At the PET-OMat-S+D3(BJ) (machine-learned potential) level, γ-InSe in R3m, No. 160 (+1.6% strain applied along the [11-20] axis) shows a volume per atom of 29.5 Å3/atom.

According to r²SCAN+rVV10, tin oxide (SnO) in Pmn21, No. 31 (remark: doubtful: it includes the strain energy of another functional's geometry) has a structural energy difference relative to the Cmc21 form of -51.59 meV per atom.

According to DFT (PBE), a free-standing 2D crystal of BiSbS3 has an average nearest-neighbor distance of 2.643 Å, a thickness excluding van der Waals radii of 6.567 Å, a lattice constant a of 3.970 Å, a unit-cell parameter b of 7.079 Å and an average distance from the S site to its first coordination shell of 2.854 Å.

According to DFT (PBE), spinel Zr3N4 (remark: doubtful) has a static dielectric constant κ of 156.1. Measurements on Zr3N4 (amorphous) find a static permittivity of 36 (film, grown by atomic layer deposition).